Computed values

[HSE06 on r2SCAN geometries] Fe_i in amorphous Si3N4, charge +1, Fermi level at mid-gap, mean over cells' lowest sites (remark: not checked against measurements; a learned potential made the glass; the guest binds to a flaw of the glass in some cells): E_sol (ref. free Fe atom) = -2.51 eV
[RPBE on rescaled r2SCAN geometries] RuO2 (space group No. 136), C at an interstitial site, most stable site, C taken from diamond (remark: not checked against measurements; run without spin, though r2SCAN would give the crystal moments): E_sol (no ZPE) = 2.68 eV
[r2SCAN on r2SCAN+rVV10 geometries] amorphous Si44O66 (SiOₓ, x = 1.5), one He atom, at one cell's lowest site, centred 3.02 Å from the nearest atom of the undisturbed glass, closest contact He to O 3.03 Å (remark: not checked against measurements; the glass is a bond-switching model): solution energy (relative to the free gas, negative if bound) = 0.00 eV
[PBEsol on r2SCAN geometries] AuAl2 (space group No. 225), Ni on the Au site, rich limits set by the pure elements or spontaneous vacancies, ignoring other compounds (remark: not checked against measurements): dissolution energy of Ni from bulk Ni (Au-rich) = -0.04 eV, dissolution energy of Ni from bulk Ni (Al-rich) = -1.40 eV